DFT results

| formula | functional | relative energy (starting structure = 0) [eV] |
|---|---|---|
| (001) surface of silicon after addition of 1 Cl and 2 Ge (geometry 717024) | PBEsol | -0.48 |
| HfO2: monoclinic HfO2 with 1 Ti added, and 1 Hf and 1 O removed, structure 3064fe | PBEsol | -0.35 |
| Al2O3: the α-Al2O3(0001) surface with 2 Cl and 2 H added, and 1 O removed, structure 95b437 | PBEsol | -0.83 |
| TiN: the TiN(001) surface with 3 Al added and 1 N removed, structure 6789f5 | PBEsol | 0.00 |
| GaN: the GaN(10−10) surface with 1 O and 3 H added, structure d10680 | PBEsol | -0.75 |
| SiO2: α-quartz with 1 N and 3 H added, in charge state +1, structure 706ee5 | PBEsol | -5.40 |
| Cu: the Cu(111) surface with 2 C and 3 O added, structure b21895 | PBEsol | -1.10 |